DFT results

Within r²SCAN+rVV10, HfF4 on the bare TiN(100) surface (non-dissociative adsorption, θ = 0.86 nm⁻²) is found to have a surface deformation energy of 0.63 eV, an E(adsorbate in adsorbed geometry) − E(relaxed free adsorbate) of 2.86 eV, an interaction term of the adsorption energy, with adsorbate and surface in their deformed geometries of -6.56 eV, a non-local dispersion part of the adsorption energy of -0.48 eV, a ΔZPE of adsorption of 0.03 eV and a harmonic wavenumber of the highest-frequency adsorbate mode of 523 cm-1. (bis(trimethylsilyl)amido)diethylindium adsorbed on hydroxylated α-Al2O3(0001), with 15.3 bridging OH per nm² (coverage 0.73 per nm², intact) was studied in r²SCAN+rVV10, where its surface deformation energy equals 0.32 eV, its E(adsorbate in adsorbed geometry) − E(relaxed free adsorbate) equals 0.86 eV, its interaction term of the adsorption energy, with adsorbate and surface in their deformed geometries equals -2.72 eV and its non-local dispersion part of the adsorption energy equals -0.94 eV.